Computed values

Q: What does TM give for a neutral interstitial H atom (H(i)) in Ca2Ir2GeSi [P4mm] (24-atom host supercell, chemical potentials taken from the elemental phases) (remark: doubtful: it includes the strain energy of another functional's geometry)?
A: The formation energy is -0.47 eV.

Task: estimate the HSE06 hybrid DFT result for a neutral Pd-on-Cu antisite (site 6 of 7) in Pd3Cu13 [Amm2] (32-atom cell, Pd-rich) (remark: doubtful: it includes the strain energy of another functional's geometry).
Answer: formation energy -0.22 eV

Task: estimate the PET-MAD-S 1.6 (machine-learned potential) result for a neutral Cu vacancy (V(Cu)) in LiCu3TiTe4 [P-43m] (36-atom host supercell, chemical potentials taken from the elemental phases).
Answer: formation energy 0.45 eV

Q: What does rev-vdW-DF2 give for neutral Ru on the La site (Ru(La)) (3-fold site) in CaLa2Ru [C2/m] (24-atom host supercell, chemical potentials taken from the elemental phases) (remark: doubtful: it includes the strain energy of another functional's geometry)?
A: The formation energy is 2.92 eV.

Q: What does PET-MAD-S 1.6+D3(BJ) (machine-learned potential) give for neutral Hg on the Cd site (Hg(Cd)) in CdHg3S2Te2 [Amm2] (32-atom host supercell, chemical potentials taken from the elemental phases)?
A: The formation energy is 0.90 eV.

Q: What does HSE06 hybrid DFT give for a neutral Te vacancy (V(Te)) (next to 6 Pb) in Pb3SnSe2Te2 [P4mm] (32-atom host supercell, chemical potentials taken from the elemental phases) (remark: doubtful: it includes the strain energy of another functional's geometry)?
A: The formation energy is 1.93 eV.

Task: estimate the r2SCAN+SOC result for a neutral Zr vacancy in Zr2TiC3 [I4/mmm] (30-atom cell, from the pure elements) (remark: doubtful: it includes the strain energy of another functional's geometry).
Answer: formation energy 9.39 eV

Task: estimate the rev-vdW-DF2 result for neutral Si on the Te site (Si(Te)) (site 2 of 2) in Y6SiTe3S2 [C2/m] (36-atom host supercell, chemical potentials taken from the elemental phases) (remark: doubtful: it includes the strain energy of another functional's geometry).
Answer: formation energy 1.43 eV

Task: estimate the r2SCAN meta-GGA result for a neutral In vacancy (V(In)) in Y6PtIn2 [P-62m] (27-atom host supercell, chemical potentials taken from the elemental phases).
Answer: formation energy 2.64 eV

Q: What does SevenNet-0 (machine-learned potential) give for a neutral Y vacancy (next to 1 Ga, 3 Se and 2 Te) in Y4GaTeSe2 [P2/m] (32-atom cell, from the pure elements)?
A: The formation energy is 1.39 eV.

Q: What does GAM give for a neutral Cd vacancy (V(Cd)) in K2CdSn [Cmcm] (32-atom host supercell, chemical potentials taken from the elemental phases) (remark: doubtful: it includes the strain energy of another functional's geometry)?
A: The formation energy is 0.74 eV.

Q: What does HSE06 hybrid DFT give for a neutral native O interstitial (O(i)) in Ba3SbO6 [R-3] (30-atom host supercell, chemical potentials taken from the elemental phases) (remark: doubtful: it includes the strain energy of another functional's geometry)?
A: The formation energy is -1.42 eV.

Q: What does r2SCAN meta-GGA give for neutral Zn on the Cu site (Zn(Cu)) in CuZn2GaSe4 [R3m] (32-atom host supercell, chemical potentials taken from the elemental phases)?
A: The formation energy is -0.76 eV.

Q: What does MACE-MPA-0 (machine-learned potential) give for a neutral Sc vacancy (V(Sc)) (4-fold site) in Sc6RuCo [I4/mmm] (32-atom host supercell, chemical potentials taken from the elemental phases)?
A: The formation energy is 2.48 eV.

Q: What does PET-OMAD-S (machine-learned potential) give for a neutral Sb vacancy (V(Sb)) (next to 1 Ga and 3 In) in In3GaSb4 [Pmm2] (32-atom host supercell, chemical potentials taken from the elemental phases)?
A: The formation energy is 2.16 eV.

Task: estimate the DFT-LDA result for a neutral La vacancy (next to 3 As, 1 S and 2 Te) in La4As2TeS [Imma] (32-atom cell, from the pure elements).
Answer: formation energy 3.62 eV

Task: estimate the r2SCAN meta-GGA result for a neutral Sc vacancy (Vac(Sc)) in Sc2V2Ge2N [I4/mmm] (35-atom host supercell, chemical potentials taken from the elemental phases).
Answer: formation energy 3.06 eV

Task: estimate the DFT (PBEsol) result for neutral Te on the S site (Te(S)) (next to 1 Sn and 2 Te) in a sheet of SnTeS4 (36-atom host supercell, chemical potentials taken from the elemental phases).
Answer: formation energy 0.37 eV

Task: estimate the DFT (PBEsol) result for a neutral interstitial H atom (H(i)) in Nb2CN [P3m1] (32-atom host supercell, chemical potentials taken from the elemental phases).
Answer: formation energy 1.57 eV

Task: estimate the r2SCAN+D4 result for a neutral In interstitial in Cu4In3GaO8 [P2/m] (32-atom cell, from the pure elements).
Answer: formation energy 3.02 eV

Task: estimate the DFT (PBEsol) result for a neutral Cu vacancy (V(Cu)) (12-fold site) in YCu3Ga2 [P63/mmc] (36-atom host supercell, chemical potentials taken from the elemental phases).
Answer: formation energy 1.36 eV

Q: What does PET-OMat-S (machine-learned potential) give for a neutral B vacancy (V(B)) (site 1 of 2) in CaCr2B6 [Immm] (27-atom host supercell, chemical potentials taken from the elemental phases)?
A: The formation energy is 1.93 eV.

Task: estimate the r2SCAN meta-GGA result for a neutral Au vacancy (V(Au)) in Au3Ag7Al [P3] (33-atom host supercell, chemical potentials taken from the elemental phases).
Answer: formation energy 0.99 eV

Q: What does BEEF-vdW give for a neutral In vacancy (V(In)) in Sc4InGaN2 [P-6m2] (32-atom host supercell, chemical potentials taken from the elemental phases) (remark: doubtful: it includes the strain energy of another functional's geometry)?
A: The formation energy is 1.88 eV.

Task: estimate the DFT (PBEsol) result for neutral Ga on the Mo site (Ga(Mo)) in HfMoGa6 [P4/mmm] (32-atom host supercell, chemical potentials taken from the elemental phases).
Answer: formation energy 1.19 eV

Task: estimate the DFT-LDA result for a neutral In vacancy (V(In)) (site 2 of 4) in In4AlP4Sb [Cm] (30-atom host supercell, chemical potentials taken from the elemental phases) (remark: doubtful: it includes the strain energy of another functional's geometry).
Answer: formation energy 4.03 eV

Q: What does TM give for a neutral Nb vacancy (V(Nb)) in BiNbO4 [I41/a] (24-atom host supercell, chemical potentials taken from the elemental phases) (remark: doubtful: it includes the strain energy of another functional's geometry)?
A: The formation energy is 13.57 eV.

Task: estimate the PET-OMAD-S (machine-learned potential) result for a neutral interstitial B atom (B(i)) in Mg2RuPt9 [P4/mmm] (24-atom host supercell, chemical potentials taken from the elemental phases).
Answer: formation energy 0.29 eV

Q: What does HSE06 hybrid DFT give for a neutral Ag vacancy (V(Ag)) (site 1 of 2) in AgSbTe2 [P-3m1] (36-atom host supercell, chemical potentials taken from the elemental phases) (remark: doubtful: it includes the strain energy of another functional's geometry)?
A: The formation energy is 0.67 eV.

Q: What does PET-MAD-S 1.6 (machine-learned potential) give for neutral Ga on the Ag site (Ga(Ag)) in Ag6InGa8 [R-3] (30-atom host supercell, chemical potentials taken from the elemental phases)?
A: The formation energy is 0.32 eV.

Q: What does SOGGA give for neutral Zn on the Sc site (Zn(Sc)) in ScZnCrO4 [Imma] (28-atom host supercell, chemical potentials taken from the elemental phases)?
A: The formation energy is 5.58 eV.

Task: estimate the DFT (PBEsol) result for a neutral Cu-on-Ag antisite (next to 8 Ag and 4 In) in Ag4CuIn [Cm] (36-atom cell, from the pure elements).
Answer: formation energy 0.30 eV